Simulation summary

| Compound | Space group | Method | Difference between the in-plane principal refractive indices |
|---|---|---|---|
| LaTeBr | Pmmn, no. 59 | derived from perturbation theory for the dielectric response (r2SCAN) | 0.218 |
| Li2Br3O2(ClO2) | P1, no. 1 | derived from perturbation theory for the dielectric response (r2SCAN) | 0.421 |
| GeOSe | Cmc2_1, no. 36 | derived from perturbation theory for the dielectric response (r2SCAN) | 0.622 |
| BiBr2F | Cmcm, no. 63 | derived from perturbation theory for the dielectric response (r2SCAN) | 0.989 |
| GaSe | C2/m | derived from perturbation theory for the dielectric response (r2SCAN) | 0.169 |
| GaS (gallium(II) sulfide) | C2/m, no. 12 | derived from perturbation theory for the dielectric response (r2SCAN) | 0.188 |
| Mg(ClO2)2 (magnesium chlorite) | C2/c, no. 15 | derived from perturbation theory for the dielectric response (r2SCAN) | 0.277 |
| PdSeO3 (palladium selenite) | C2/m, no. 12 | derived from perturbation theory for the dielectric response (r2SCAN) | 0.304 |
| AuPO3 | C222_1, no. 20 | derived from perturbation theory for the dielectric response (r2SCAN) | 0.022 |
| ScOI (scandium oxyiodide) | P2_1/c, no. 14 | derived from perturbation theory for the dielectric response (r2SCAN) | 0.142 |
| LuOAt | C2/m, no. 12 | derived from perturbation theory for the dielectric response (r2SCAN) | 0.044 |
| HgVO3 | P-1 | derived from perturbation theory for the dielectric response (r2SCAN) | 0.282 |